formula, system, method, remark, binding energy Eb of the hafnium 4f7/2 level with respect to the vacuum level of the surface without adsorbates (calibrated to one measured line) [eV]
"hydroxylated m-HfO₂(1̄11) with 2.3 terminal OH, 2.3 bridging OH and 2.3 H₂O per nm²", "surface Hf atom (bonded to 6 O, and to N of the adsorbate; 1.8 Å below the adsorbate-free surface's top heavy atom) beside the adsorbed product of the step O-H* + Ta(NMe2)5 → O-Ta(NMe2)4* + HNMe2, coverage 0.76 × 10¹⁴ cm⁻²", PBEsol ΔSCF on r²SCAN+rVV10 geometries, "its lab check passed, but had no case like this; its calibration, in a metal, may not carry over; the product may have lower forms; less sure for a transition metal in a compound", 20.65